Calculated properties

When the (10-10) KSnAs surface in P63mc (thickness t = 3.6 Å) is calculated with HSE06 hybrid DFT, the calculated direct band gap is 1.340 eV.
When the (11-20) In5Sb4Bi surface in R3m (thickness t = 9.3 Å) is calculated with DFT (PBEsol), the E_vac − E_VBM is 4.5 eV.
When the (11-20) TlIn2P3 surface in P3m1 (thickness t = 8.4 Å) is calculated with MACE-MPA-0 (machine-learned potential), the specific surface energy is 0.5 J m-2.
We ran r2SCAN meta-GGA on cubic double perovskite strontium nickel tungstate (remark: doubtful) and found that its CBM effective mass is 0.81 mₑ.
We ran DFT (PBE) on the (010) surface of GeSi2N4 in P21/m (4.5 Å film) and found that its E_vac − E_VBM is 5.9 eV.
We ran DFT-LDA on the (0 0 1) Cu2Sb-type manganese aluminum germanide surface (thickness t = 11.7 Å) and found that its WF is 4.7 eV.
When the (1 1 0) B1 zinc oxide surface (thickness t = 7.7 Å) is calculated with DFT (PBE), the nearest-neighbor distance averaged over all atoms is 2.087 Å, the film thickness t from the outermost nuclear positions is 6.003 Å and the shortest interatomic contact is 2.063 Å.
We ran r2SCAN meta-GGA on Cd8Zn4Se5S3Te4 in P1 and found that its hole conductivity effective mass (directional harmonic mean) is 0.319 mₑ and its energy relative to the composition-weighted average of Cd2ZnSe2Te and Cd2ZnS2Te in their Cm forms is -2.447 meV per atom.
We ran DFT-LDA on the (110) surface of antifluorite Mg2Sn in Fm-3m (9.5 Å film) (remark: doubtful: it includes the strain energy of another functional's geometry) and found that its specific surface energy is 0.7 J m-2.
We ran DFT-LDA on the (0 0 1) Mg2ZnO3 surface in Immm (thickness t = 9.1 Å) (remark: doubtful: it includes the strain energy of another functional's geometry) and found that its specific surface energy is 2.3 J m-2.
When Cl substituting for Se (Cl_Se) in NaLaOSe in R3m (on 1 of 13 sublattice sites) is calculated with DFT (PBE), the substitutional energy is 0.2 eV.
We ran r2SCAN meta-GGA on IrTe2 (iridium ditelluride) in C2/m and found that its density of electronic states g(E) within roughly 0.2 eV on either side of the Fermi level is 0.176 states/eV per atom.
We ran optB88-vdW on the (010) surface of MnP-type PdGe in Pnma (3.6 Å film) and found that its density of electronic states g(E) within roughly 0.4 eV on either side of the Fermi level is 0.539 states/eV per atom.
When GaVC2 in P63mc is calculated with DFT (PBEsol), the lowest optical phonon frequency at Γ (imaginary shown as negative) is 79.38 cm^-1.
When a 2D form of Mo3WS4Se4 is calculated with Stillinger-Weber (force field) (remark: doubtful: the cell and its end members may not have kept one structure), the ΔE_mix vs. isostructural 2D WSSe and 2D MoSSe is 0.047 meV per atom.
We ran MACE-MPA-0 (machine-learned potential) on KHgSb in P63/mmc and found that its cell volume per atom is 36 Å3/atom.